Computed values

formula  system  method  remark  result
Si(100)-(2×1), with one NH2 and one H on each dimer, and every NH2 on the same side of the row  etch step (*Si)2(*SiH)Si(NH2) + H2O(g) → (*Si)2(*SiH)Si(OH) + NH3(g) (H2O replacing NH2), 1.18 nm² cell  transition-state theory on rev-vdW-DF2//r2SCAN+rVV10  r2SCAN+rVV10 missed its lab check on barriers  log10 of the forward rate per vacant site (s⁻¹) from the gas at a reactant partial pressure of 1 Torr and 25 °C -3.8; log10 of the forward rate per vacant site (s⁻¹) from the gas at a reactant partial pressure of 1 Torr and 250 °C -1.6; log10 of the forward rate per vacant site (s⁻¹) from the gas at a reactant partial pressure of 1 Torr and 600 °C -0.4; log10 of the rate constant in s⁻¹ for reaction from the adsorbed state at 25 °C -1.5; log10 of the rate constant in s⁻¹ for reaction from the adsorbed state at 250 °C 3.9; log10 of the rate constant in s⁻¹ for reaction from the adsorbed state at 600 °C 6.7
a-SiO$_2$ carrying 1.4 free OH nm⁻²  ligand transfer O* + PCl3 → O-PCl2* + Cl*, which hands Cl to a top Si atom (originally bonded to 4 O), surface area of 1.45 nm² per cell  transition-state theory on RPBE//r2SCAN+rVV10  not checked against measurements; one patch of a glass that a learned potential made; the site is in a strained three-membered ring; the surface is metastable, as it has a lower form  base-10 logarithm of the forward rate per unoccupied site in s⁻¹, from the gas at 1 Torr, 150 °C -24.5; base-10 logarithm of the forward rate per unoccupied site in s⁻¹, from the gas at 1 Torr, 250 °C -19.7; base-10 logarithm of the forward rate per unoccupied site in s⁻¹, from the gas at 1 Torr, 350 °C -16.4